Calculated properties

orthorhombic CaLaPtCu (Amm2) by SevenNet-0 (machine-learned potential) => E$_{form}$ -0.68 eV atom⁻¹
Sc5FeS6 (P-31m) by r²SCAN (remark: not the ground state) => frequency of the lowest Γ-point optical mode (negative values denote imaginary frequencies) -49.62 cm-1
CdAlNO (Pmc21) by HSE => calculated E$_g$ (direct) 2.731 eV
tetragonal K$_5$PS (P4/mmm) by SevenNet-l3i5 (machine-learned potential) => E$_{form}$ -0.56 eV atom⁻¹
tetragonal ZrIr$_2$Zn (P4/mmm) by HSE12s => density of states N(E) averaged over approximately E$_F$ ± 0.2 eV 0.156 states/eV per atom, average band velocity magnitude at E$_F$ 5.631 10⁵ m/s, Hill-averaged shear modulus G$_H$ 87.77 GPa, Young's modulus E in the Hill approximation 232.8 GPa, elastic stiffness c11 302.9 GPa, elastic stiffness c12 157.4 GPa
Ca2Ti2SnSiO10 (C2), +1.5% biaxial strain in the (010) plane by PET-OMAD-S (machine-learned potential) => frequency of the lowest Γ-point optical mode (negative values denote imaginary frequencies) -171.7 cm-1
W2RuNi (Pmm2), +2% uniaxial strain along [001] by PET-OMat-S (machine-learned potential) => strain-induced change in total energy 4.749 meV/atom, uniaxial stress (+ tensile, − compressive) 5.312 GPa
ε1-copper germanide (Pmmn) by HSE (remark: without LO-TO splitting) => ω$_{max}$(Γ) 230 cm-1
tetragonal MgTaIr$_2$ (I4/mmm) by PET-OMat-S (machine-learned potential) (remark: without LO-TO splitting) => ω$_{max}$(Γ) 330 cm-1
AgIn3 (P4/mmm) by SG4 => cell volume per atom 22.4 Å³ per atom
tetragonal YScGa (P4/nmm), fixed YScSn cell by r²SCAN => calculated energy gap 0.00 eV
monoclinic Mg$_2$CdHgSe$_4$ (Pm), +1.5% isotropic strain within the (100) plane by r²SCAN => strain-induced change in total energy 2.448 meV/atom, average in-plane stress (tensile positive) 0.894 GPa
rhombohedral In$_2$Al$_5$Sb$_7$ (R3m) by GGA-PBEsol => E$_{form}$ -0.09 eV atom⁻¹
triclinic MgCd$_3$Zn$_2$Se$_6$ (P1) by GGA-PBEsol (remark: doubtful) => direction-averaged optical dielectric constant 7.103, static refractive index n(0) averaged over directions 2.665
tetragonal lithium aluminum disulfide (LiAlS$_2$) (P-4m2) by HSE => calculated E$_g$ (direct) 4.403 eV
rhombohedral LaAuGa$_2$ (R-3m) by GGA-PBEsol (remark: without LO-TO splitting) => ω$_{max}$(Γ) 182 cm-1
tetragonal MgRhCu$_2$ (I-4m2), fixed MgAgCu$_2$ cell by HSE => density of states N(E) averaged over approximately E$_F$ ± 0.2 eV 0.368 states/eV per atom, average band velocity magnitude at E$_F$ 6.621 10⁵ m/s
rhombohedral NaCa$_2$InCl$_6$ (R3) by TPSSh => calculated E$_g$ (direct) 4.424 eV
cubic LaNi$_4$Cu (F-43m) by HISS => cell volume per atom 14.1 Å³ per atom
monoclinic La$_2$MgScNi$_4$Ga$_4$ (C2/m) by PET-OMat-S (machine-learned potential) => bulk modulus B 82 GPa
rhombohedral BaTiO3 (R3m) by BEEF-vdW => calculated E$_g$ (direct) 3.107 eV [experiment: BaTiO3 (tetragonal, P4mm): smallest direct gap 3.05 eV (single crystal, 298 K, from k^2 extrapolation, optical absorption edge)]
NaSrAlH6 (F-43m) by rSCAN => cell volume per atom 11.1 Å³ per atom
orthorhombic BaSrNi$_2$Si$_2$ (Imma) by GGA-PBEsol => cell volume per atom 23.9 Å³ per atom
Ce2N2Se (P-3m1) by GGA-PBEsol (remark: without LO-TO splitting) => ω$_{max}$(Γ) 461 cm-1
hexagonal TiAg$_2$ (P6/mmm) by GGA-PBEsol (remark: without LO-TO splitting) => ω$_{max}$(Γ) 198 cm-1
monoclinic ordered Nb$_{0.4}$Ta$_{0.6}$ (C2/m) by HISS => frequency of the lowest Γ-point optical mode (negative values denote imaginary frequencies) 69.84 cm-1
trigonal KSnAs (P3m1) by r²SCAN => calculated E$_g$ (direct) 0.724 eV
orthorhombic NaCd$_2$GaSe$_4$ (Pmn2$_1$) by TASK => calculated energy gap 2.61 eV
tetragonal Mg$_2$PtAg (P4/mmm) by WC => frequency of the lowest Γ-point optical mode (negative values denote imaginary frequencies) 94.99 cm-1
hexagonal Sc$_3$ZnIn$_3$Si$_2$ (P-62m) by GGA-PBEsol => density of states N(E) averaged over approximately E$_F$ ± 0.2 eV 0.577 states/eV per atom, Hill-averaged shear modulus G$_H$ 40.31 GPa, Young's modulus E in the Hill approximation 104.5 GPa, elastic stiffness c11 142.1 GPa, elastic stiffness c12 66.41 GPa, elastic stiffness c13 55.97 GPa
orthorhombic La$_2$Ni$_2$Zn (Immm) by GGA-PBEsol => E$_{form}$ -0.34 eV atom⁻¹
trigonal AlB$_2$N$_3$ (P3m1), +2% isotropic strain within the (11-20) plane by PBE0 => calculated energy gap 4.96 eV